Simulation summary

compound & system & functional & remark & enthalpy at 298 K relative to the separated reactants [kJ/mol] \\
\hline
the reactant complex of the gas-phase ligand exchange MoO2(acac)2 + AlCl3 → MoO2(acac)Cl + Al(acac)Cl2 & singlet; acac: acetylacetonate & PW6B95-D3(BJ)//ωB97X-D3(BJ) (ωB97X-V for some structures) & not checked against measurements & -181.0 \\